Computed values

compound, system, functional, remark, result
gaseous WF2Cl3, name: trichlorodifluorotungsten, G0W0@ωB97X-D3(BJ)//ωB97X-D3(BJ), not checked against measurements, "negative of the energy of occupied level 19 relative to vacuum, counted from the highest, degenerate levels grouped 26.0 eV; negative of the energy of occupied level 20 relative to vacuum, counted from the highest, degenerate levels grouped 37.4 eV; negative of the energy of occupied level 21 relative to vacuum, counted from the highest, degenerate levels grouped 37.9 eV"
gaseous Cu(hfac)2, name: bis(hexafluoroacetylacetonato)copper, G0W0@ωB97X-D3(BJ)//ωB97X-D3(BJ), not checked against measurements, "negative of the energy of occupied level 19 relative to vacuum, counted from the highest, degenerate levels grouped 15.2 eV; negative of the energy of occupied level 20 relative to vacuum, counted from the highest, degenerate levels grouped 15.3 eV; negative of the energy of occupied level 21 relative to vacuum, counted from the highest, degenerate levels grouped 15.6 eV; negative of the energy of occupied level 22 relative to vacuum, counted from the highest, degenerate levels grouped 15.7 eV; negative of the energy of occupied level 23 relative to vacuum, counted from the highest, degenerate levels grouped 15.7 eV; negative of the energy of occupied level 24 relative to vacuum, counted from the highest, degenerate levels grouped 15.9 eV"
gaseous MoO2Cl(NEt2), name: chloro(diethylamido)dioxomolybdenum, G0W0@ωB97X-D3(BJ)//ωB97X-D3(BJ), not checked against measurements, "negative of the energy of occupied level 19 relative to vacuum, counted from the highest, degenerate levels grouped 19.8 eV; negative of the energy of occupied level 20 relative to vacuum, counted from the highest, degenerate levels grouped 21.6 eV; negative of the energy of occupied level 21 relative to vacuum, counted from the highest, degenerate levels grouped 23.6 eV; negative of the energy of occupied level 22 relative to vacuum, counted from the highest, degenerate levels grouped 24.3 eV; negative of the energy of occupied level 23 relative to vacuum, counted from the highest, degenerate levels grouped 25.2 eV; negative of the energy of occupied level 24 relative to vacuum, counted from the highest, degenerate levels grouped 27.8 eV"
gaseous FeCl2(CO), name: carbonyldichloroiron, G0W0@ωB97X-D3(BJ)//ωB97X-D3(BJ), not checked against measurements, "negative of the energy of occupied level 19 relative to vacuum, counted from the highest, degenerate levels grouped 37.5 eV"
gaseous MoCl(OEt), name: chloro(ethoxo)molybdenum, G0W0@ωB97X-D3(BJ)//ωB97X-D3(BJ), not checked against measurements, "negative of the energy of occupied level 19 relative to vacuum, counted from the highest, degenerate levels grouped 23.8 eV; negative of the energy of occupied level 20 relative to vacuum, counted from the highest, degenerate levels grouped 24.3 eV; negative of the energy of occupied level 21 relative to vacuum, counted from the highest, degenerate levels grouped 30.4 eV"
gaseous Rh(MeCp)(C2H4), name: (ethylene)(methylcyclopentadienyl)rhodium, G0W0@ωB97X-D3(BJ)//ωB97X-D3(BJ), not checked against measurements, "negative of the energy of occupied level 19 relative to vacuum, counted from the highest, degenerate levels grouped 21.4 eV; negative of the energy of occupied level 20 relative to vacuum, counted from the highest, degenerate levels grouped 22.7 eV; negative of the energy of occupied level 21 relative to vacuum, counted from the highest, degenerate levels grouped 23.3 eV; negative of the energy of occupied level 22 relative to vacuum, counted from the highest, degenerate levels grouped 24.0 eV; negative of the energy of occupied level 23 relative to vacuum, counted from the highest, degenerate levels grouped 27.0 eV"
gaseous Ru(allyl)2(CO)2, name: bis(allyl)dicarbonylruthenium, G0W0@ωB97X-D3(BJ)//ωB97X-D3(BJ), not checked against measurements, "negative of the energy of occupied level 19 relative to vacuum, counted from the highest, degenerate levels grouped 25.2 eV; negative of the energy of occupied level 20 relative to vacuum, counted from the highest, degenerate levels grouped 34.3 eV"
gaseous Ti(NHMe)(OMe)3, name: trimethoxo(methylamido)titanium, G0W0@ωB97X-D3(BJ)//ωB97X-D3(BJ), not checked against measurements, "negative of the energy of occupied level 19 relative to vacuum, counted from the highest, degenerate levels grouped 29.9 eV"
gaseous WF5(OtBu), name: (tert-butoxo)pentafluorotungsten, G0W0@ωB97X-D3(BJ)//ωB97X-D3(BJ), not checked against measurements, "negative of the energy of occupied level 19 relative to vacuum, counted from the highest, degenerate levels grouped 23.5 eV; negative of the energy of occupied level 20 relative to vacuum, counted from the highest, degenerate levels grouped 26.2 eV; negative of the energy of occupied level 21 relative to vacuum, counted from the highest, degenerate levels grouped 32.2 eV; negative of the energy of occupied level 22 relative to vacuum, counted from the highest, degenerate levels grouped 36.1 eV; negative of the energy of occupied level 23 relative to vacuum, counted from the highest, degenerate levels grouped 36.9 eV"
gaseous MoCl3(NEt2), name: trichloro(diethylamido)molybdenum, G0W0@ωB97X-D3(BJ)//ωB97X-D3(BJ), not checked against measurements, "negative of the energy of occupied level 19 relative to vacuum, counted from the highest, degenerate levels grouped 16.7 eV; negative of the energy of occupied level 20 relative to vacuum, counted from the highest, degenerate levels grouped 17.1 eV; negative of the energy of occupied level 21 relative to vacuum, counted from the highest, degenerate levels grouped 20.1 eV; negative of the energy of occupied level 22 relative to vacuum, counted from the highest, degenerate levels grouped 21.4 eV; negative of the energy of occupied level 23 relative to vacuum, counted from the highest, degenerate levels grouped 23.7 eV; negative of the energy of occupied level 24 relative to vacuum, counted from the highest, degenerate levels grouped 24.0 eV"
gaseous CoCl2(NHMe2), name: dichloro(dimethylamine)cobalt, G0W0@ωB97X-D3(BJ)//ωB97X-D3(BJ), not checked against measurements, "negative of the energy of occupied level 19 relative to vacuum, counted from the highest, degenerate levels grouped 14.6 eV; negative of the energy of occupied level 20 relative to vacuum, counted from the highest, degenerate levels grouped 15.1 eV; negative of the energy of occupied level 21 relative to vacuum, counted from the highest, degenerate levels grouped 15.3 eV; negative of the energy of occupied level 22 relative to vacuum, counted from the highest, degenerate levels grouped 16.6 eV; negative of the energy of occupied level 23 relative to vacuum, counted from the highest, degenerate levels grouped 17.2 eV; negative of the energy of occupied level 24 relative to vacuum, counted from the highest, degenerate levels grouped 17.3 eV"
gaseous Mo(Me-amd), "name: (N,N'-dimethylacetamidinato)molybdenum", G0W0@ωB97X-D3(BJ)//ωB97X-D3(BJ), not checked against measurements, "negative of the energy of occupied level 19 relative to vacuum, counted from the highest, degenerate levels grouped 16.1 eV; negative of the energy of occupied level 20 relative to vacuum, counted from the highest, degenerate levels grouped 16.2 eV; negative of the energy of occupied level 21 relative to vacuum, counted from the highest, degenerate levels grouped 17.2 eV; negative of the energy of occupied level 22 relative to vacuum, counted from the highest, degenerate levels grouped 21.1 eV; negative of the energy of occupied level 23 relative to vacuum, counted from the highest, degenerate levels grouped 22.8 eV; negative of the energy of occupied level 24 relative to vacuum, counted from the highest, degenerate levels grouped 23.6 eV"